With r2SCAN+rVV10, we obtain for one Ar atom in amorphous SiO2 (at one cell's bottleneck, in a ring of 9 Si and 9 O atoms, centred 2.18 Å from the nearest atom of the undisturbed glass, closest contact Ar to O 2.61 Å) (remark: not checked against measurements; a learned potential made the glass) an overall permeation barrier along the optimal minimum-energy path (MEP) through the glass, referenced to the isolated gas species of 1.16 eV, an activation energy for diffusion, from the most stable site to the top of the easiest path through the glass of 1.44 eV and a zero-point energy (ZPE) correction to the energy barrier for permeation of 0.02 eV.